First-principles data

chromium ferrite (Fe$_{2}$CrO$_{4}$) (space group P4$_{1}$) was studied in r2SCAN+U, where its magnetisation equals 0.32 T. As measured, Fe2CrO4 (spinel, Fd-3m) has a saturation moment per atom of 0.343 μB.
GaIn$_{6}$ (space group C2/m) was studied in r²SCAN, where its mean Bader charge (In) equals 0.03 e and its mean Bader charge (Ga) equals -0.18 e.